Formula & System & Functional & Remark & Result \\
\hline
gaseous Re(OH)3 & name: trihydroxorhenium & ωB97X-D3(BJ) & - & Hirshfeld charge on the Re atom 0.38 e; Hirshfeld charge on each hydroxo ligand -0.12 e; Hirshfeld spin population on the Re atom 1.76; Hirshfeld spin population on each hydroxo ligand 0.08 \\
gaseous ReO3(OMe) & name: methoxotrioxorhenium & ωB97X-D3(BJ) & - & Hirshfeld charge on the Re atom 0.93 e; Hirshfeld charge on each lone O on the central Re -0.30 e; Hirshfeld charge on the methoxo ligand -0.04 e \\
gaseous Re(OH)2 & name: dihydroxorhenium & ωB97X-D3(BJ) & a ground state's spin is unsure & Hirshfeld charge on the Re atom 0.28 e; Hirshfeld charge on each hydroxo ligand -0.14 e; Hirshfeld spin population on the Re atom 2.85; Hirshfeld spin population on each hydroxo ligand 0.08 \\
gaseous ReOF⁺ & quartet, cation of: fluorooxorhenium & ωB97X-D3(BJ) & - & Hirshfeld charge on the Re atom 1.19 e; Hirshfeld charge on the O atom -0.09 e; Hirshfeld charge on the F atom -0.10 e; Hirshfeld spin population on the Re atom 2.92; Hirshfeld spin population on the O atom -0.01; Hirshfeld spin population on the F atom 0.08 \\
gaseous ReO3H & name: hydridotrioxorhenium & ωB97X-D3(BJ) & - & Hirshfeld charge on the Re atom 0.84 e; Hirshfeld charge on each O atom -0.28 e; Hirshfeld charge on the H atom -0.01 e \\
gaseous ReO(OH) & name: hydroxooxorhenium & ωB97X-D3(BJ) & - & Hirshfeld charge on the Re atom 0.38 e; Hirshfeld charge on the lone O on the central Re -0.29 e; Hirshfeld charge on the hydroxo ligand -0.09 e; Hirshfeld spin population on the Re atom 1.97; Hirshfeld spin population on the lone O on the central Re -0.02; Hirshfeld spin population on the hydroxo ligand 0.05 \\
gaseous ReO2F2 & name: difluorodioxorhenium & ωB97X-D3(BJ) & - & Hirshfeld charge on the Re atom 0.91 e; Hirshfeld charge on each O atom -0.26 e; Hirshfeld charge on each F atom -0.20 e; Hirshfeld spin population on the Re atom 0.78; Hirshfeld spin population on each O atom 0.02; Hirshfeld spin population on each F atom 0.09 \\
gaseous ReO2Cl3 & name: trichlorodioxorhenium & ωB97X-D3(BJ) & - & Hirshfeld charge on the Re atom 0.76 e; Hirshfeld charge on each O atom -0.19 e; least positive Hirshfeld charge on one Cl atom -0.15 e; most positive Hirshfeld charge on one Cl atom -0.12 e \\